Simulation summary

Ga₂ScInN₄ [P4mm] by DFT-PBEsol (remark: without LO-TO splitting) => ω_max(Γ) 699 cm⁻¹